Computed values

Calculations on Fe4PdF15 (space group C2) with r2SCAN+U yield a net moment of 0.0 μB per atom. Calculations on Li₂AuB₂ (space group No. 187) with r2SCAN meta-GGA yield a net moment of 0.0 μB per atom. With r2SCAN meta-GGA, we obtain for V₂OsSi (space group No. 131) a net moment of 0.0 μB per atom. With r2SCAN meta-GGA, we obtain for CdFeF₅ (space group No. 71) a net moment of 0.0 μB per atom. With HSE06 hybrid DFT, we obtain for Na2Pd3O4 (space group Immm) a net moment of 0.0 μB per atom. With r2SCAN meta-GGA, we obtain for Na₃Be₃SiAs₂ (space group No. 187) a net moment of 0.0 μB per atom. With r2SCAN+U, we obtain for KBiFe₂O₅ (space group No. 13) a net moment of 0.0 μB per atom. With rev-vdW-DF2, we obtain for ThOS (space group P4/nmm) a net moment of 0.0 μB per atom. Calculations on NaBiF4 (space group P4/mmm) with HSE06 hybrid DFT yield a net moment of 0.0 μB per atom. With r2SCAN meta-GGA, we obtain for TiTa4 (space group I4/m) a net moment of 0.0 μB per atom. With r2SCANh, we obtain for La₃BN₄ (space group No. 167) a net moment of 0.0 μB per atom. Calculations on UAsN (space group No. 129) with r2SCAN+rVV10 (remark: the magnetic order is undecided) yield a net moment of 0.6 μB per atom. With HSE06 hybrid DFT, we obtain for CaHfO₃ (space group No. 161) a net moment of 0.0 μB per atom. Calculations on Ag₂HgGeTe₄ (space group No. 82) with r2SCAN+rVV10 yield a net moment of 0.0 μB per atom. Calculations on ZrIr₃B (space group No. 221) with r2SCAN meta-GGA yield a net moment of 0.0 μB per atom. With r2SCAN meta-GGA, we obtain for Na₃TlF₆ (space group No. 12) a net moment of 0.0 μB per atom.